Computed values

gas-phase OH⁺ formation via e⁻ + PH2(OH) → PH2 + OH⁺ + 2e⁻ by r²SCAN-D4//ωB97X-D3(BJ) (remark: not checked against measurements) -> thermochemical threshold energy at 0 K 16.57 eV
ruthenium (P63/mmc), Hf at a substitutional site (HfRu) by optB86b-vdW on r²SCAN geometries (remark: not checked against measurements) -> solution energy (against bulk Hf) -0.63 eV